DFT results

Ca–Ba pair (neutral atoms, isolated), head-on approach along the lowest potential curve found, at the stated c.m. energy by scalar-relativistic ωB97M-V (remark: not checked against measurements; the basis may hold a barely bound electron too tightly) => classical turning point at 1000 eV 0.610 Å
V–In pair (neutral atoms, isolated), head-on approach along the lowest potential curve found, at the stated c.m. energy by scalar-relativistic Hartree-Fock (remark: not checked against measurements) => classical turning point at 1000 eV 0.607 Å, classical turning point at 3000 eV 0.4228 Å
Te–Re pair (neutral atoms, isolated), head-on approach along the lowest potential curve found, at the stated c.m. energy by scalar-relativistic MP2 (remark: not checked against measurements; lacks spin-orbit coupling, which matters here) => classical turning point at 1 eV 1.990 Å, classical turning point at 3 eV 1.904 Å, classical turning point at 10 eV 1.736 Å, classical turning point at 30 eV 1.533 Å, classical turning point at 100 eV 1.259 Å
C–S pair (neutral atoms, isolated), head-on approach along the lowest potential curve found, at the stated c.m. energy by scalar-relativistic PBE0 (remark: not checked against measurements; the basis may hold a barely bound electron too tightly) => classical turning point at 3000 eV 0.1728 Å
Li–Tc pair (neutral atoms, isolated), head-on approach along the lowest potential curve found, at the stated c.m. energy by scalar-relativistic LDA (remark: not checked against measurements) => classical turning point at 1000 eV 0.3178 Å, classical turning point at 3000 eV 0.1841 Å
Fe–Co pair (neutral atoms, isolated), head-on approach along the lowest potential curve found, at the stated c.m. energy by scalar-relativistic r2SCAN (remark: not checked against measurements) => classical turning point at 1000 eV 0.517 Å, classical turning point at 3000 eV 0.3647 Å
Zn–W pair (neutral atoms, isolated), head-on approach along the lowest potential curve found, at the stated c.m. energy by scalar-relativistic MP2 (remark: not checked against measurements; lacks spin-orbit coupling, which matters here) => classical turning point at 1 eV 2.056 Å, classical turning point at 3 eV 1.896 Å, classical turning point at 30 eV 1.376 Å, classical turning point at 100 eV 1.100 Å
N–Y pair (neutral atoms, isolated), head-on approach along the lowest potential curve found, at the stated c.m. energy by scalar-relativistic PBE0 (remark: not checked against measurements) => classical turning point at 1000 eV 0.4135 Å, classical turning point at 3000 eV 0.2659 Å
Al–Re pair (neutral atoms, isolated), head-on approach along the lowest potential curve found, at the stated c.m. energy by scalar-relativistic LDA (remark: not checked against measurements) => classical turning point at 300 eV 0.783 Å, classical turning point at 1000 eV 0.554 Å, classical turning point at 3000 eV 0.3854 Å
B–Pt pair (neutral atoms, isolated), head-on approach along the lowest potential curve found, at the stated c.m. energy by scalar-relativistic PBE0 (remark: not checked against measurements; lacks spin-orbit coupling, which matters here) => classical turning point at 1 eV 1.324 Å, classical turning point at 3 eV 1.283 Å, classical turning point at 10 eV 1.183 Å, classical turning point at 30 eV 1.032 Å, classical turning point at 100 eV 0.827 Å
Nb–Hf pair (neutral atoms, isolated), head-on approach along the lowest potential curve found, at the stated c.m. energy by scalar-relativistic ωB97M-V (remark: not checked against measurements; lacks spin-orbit coupling, which matters here) => classical turning point at 1 eV 1.787 Å, classical turning point at 3 eV 1.715 Å, classical turning point at 10 eV 1.578 Å, classical turning point at 30 eV 1.393 Å, classical turning point at 100 eV 1.154 Å
Ga–Hg pair (neutral atoms, isolated), head-on approach along the lowest potential curve found, at the stated c.m. energy by scalar-relativistic Hartree-Fock (remark: not checked against measurements) => classical turning point at 1000 eV 0.677 Å, classical turning point at 3000 eV 0.4997 Å
Ca–Sn pair (neutral atoms, isolated), head-on approach along the lowest potential curve found, at the stated c.m. energy by scalar-relativistic MP2 (remark: not checked against measurements) => classical turning point at 1000 eV 0.603 Å, classical turning point at 3000 eV 0.4107 Å
an isolated pair of neutral Co and Pd atoms, lowest electronic state found, head-on collision, by centre-of-mass energy by scalar-relativistic LDA (remark: not checked against measurements) => classical turning point at 1000 eV 0.604 Å, classical turning point at 3000 eV 0.4304 Å
W–Os pair (neutral atoms, isolated), head-on approach along the lowest potential curve found, at the stated c.m. energy by scalar-relativistic PBE0 (remark: not checked against measurements) => classical turning point at 300 eV 0.984 Å, classical turning point at 1000 eV 0.761 Å, classical turning point at 3000 eV 0.580 Å
Sc–Mn pair (neutral atoms, isolated), head-on approach along the lowest potential curve found, at the stated c.m. energy by scalar-relativistic Hartree-Fock (remark: not checked against measurements) => classical turning point at 10 eV 1.557 Å, classical turning point at 30 eV 1.205 Å, classical turning point at 100 eV 0.909 Å, classical turning point at 300 eV 0.696 Å, classical turning point at 1000 eV 0.501 Å, classical turning point at 3000 eV 0.3341 Å